First-principles data

r²SCAN run on Na3GaI4 (No. 139), silicon-for-gallium substitution, 1 out of 4 finished: unit-cell parameter a = 6.478 Å, unit-cell parameter c = 12.94 Å, average bond length at the dopant site (6 nearest neighbors) = 3.158 Å, change in average atomic volume = -1.337 %
GGA-PBEsol run on Au6AgIn2(100) (No. 136), 4.4 Å thick layer finished: surface energy = 1.04 J m⁻²
GGA-PBEsol run on ordered Sn0.5GeSi1.5N4 (No. 9) finished: longitudinal sound velocity vl (polycrystalline) = 8.244 km/s, transverse wave speed cT in a polycrystalline solid = 4.532 km/s, Debye temperature derived from elastic moduli = 655.8 K
HSE run on SrMg4Ge3 (P4/mmm), Ca substituting for Sr, 1 in 4 (remark: doubtful: it includes the strain energy of another functional's geometry) finished: substitutional energy = 0.36 eV
GGA-PBEsol run on SrLaAuGe (No. 216) finished: volume = 26.2 Å3/atom
r²SCAN run on LaYBi2 (R-3m), Si substituting for Bi, 1 in 14 finished: substitutional energy = 1.48 eV
HSE run on ScAg3Zn8 (No. 156) finished: volume = 16.0 Å3/atom
HSE12 run on ordered Zr0.5Ti1.5N (No. 38), neutral titanium-site vacancy (site 2 of 2), 24-atom supercell finished: density of states within about 0.4 eV of the Fermi energy = 0.337 states/eV per atom
HSE run on RbCu4Se3 (No. 123), cadmium-for-copper substitution, 1 out of 16 finished: substitutional energy = -0.61 eV
r²SCAN run on Nb5Ga3(101) (No. 140), 9.0 Å thick layer finished: surface energy = 2.24 J m⁻²
SevenNet-0+D3(BJ) (machine-learned potential) run on Rb2NaRhBr6 (P-3m1), neutral F interstitial, 30-atom cell, from the pure elements finished: energy of formation = -1.67 eV
LDA run on orthorhombic Ti3Sn finished: density of states within about 0.2 eV of the Fermi energy = 0.985 states/eV per atom
GGA-PBEsol run on Sc3Ru2Al (No. 123) finished: bulk elastic modulus = 120 GPa
r²SCAN run on tetragonal Zr2Cu(110), 11.3 Å thick layer finished: average nearest-neighbor distance = 2.755 Å, film thickness measured between the outermost atomic centers = 8.955 Å, closest atom–atom distance = 2.728 Å
r²SCAN run on ordered WGe0.2Si1.8 (No. 107) finished: unit-cell parameter a = 3.223 Å, unit-cell parameter c = 39.21 Å
r2SCAN+rVV10 run on Hf2ZrCN2 (No. 12), hydrogen-for-nitrogen substitution, 1 out of 10 finished: substitutional energy = 3.53 eV
LDA run on Y5Bi4Te(110) (No. 87), 13.9 Å thick layer finished: electron work function = 3.97 eV
GGA-PBEsol run on BaSrIn (No. 216) finished: elastic modulus C44 = 7.39 GPa, Hill-averaged Poisson ratio = 0.291, longitudinal sound velocity vl (polycrystalline) = 2.771 km/s, transverse wave speed cT in a polycrystalline solid = 1.505 km/s, Debye temperature derived from elastic moduli = 140.5 K
SevenNet-l3i5 (machine-learned potential) run on Hf2MnB2 (No. 127) finished: GH = 100.5 GPa, VRH Young's modulus = 259.6 GPa, elastic modulus C11 = 309.9 GPa, elastic modulus C12 = 189.9 GPa, elastic modulus C13 = 144.6 GPa, elastic modulus C33 = 289.8 GPa
r2SCAN+D3(BJ)+SOC run on Pd2Te3(11-20) (No. 148), 10.6 Å thick layer finished: density of states within about 0.2 eV of the Fermi energy = 0.463 states/eV per atom
HSE run on SrLa3Zn2(101) (No. 123), 10.9 Å thick layer finished: density of states within about 0.2 eV of the Fermi energy = 0.948 states/eV per atom
GGA-PBEsol run on Sr2AsI(11-20) (No. 166), 4.6 Å thick layer finished: conduction band minimum below the vacuum level = 2.30 eV
PET-OMAD-S (machine-learned potential) run on CuRu5Pt2Zn2 (No. 5) finished: Debye temperature derived from elastic moduli = 376.3 K
GGA-PBEsol run on Zr4Rh4SbAs3 (P-43m) finished: average high-frequency dielectric constant = 16.80, direction-averaged n(0) = 4.099, signed birefringence (nε − nω) = 0.000